Computed values

1. monoclinic HfO2, silicon-niobium pair (Si(Hf)–Nb(Hf)), charge -2, spin 1/2, about C1 symmetry: HSE06 (remark: may be spin-contaminated) net spin on all the Hf atoms 0.03 electrons, net spin on all the Nb atoms 1.51 electrons, net spin on all the O atoms 0.07 electrons, net spin on all the Si atoms -0.60 electrons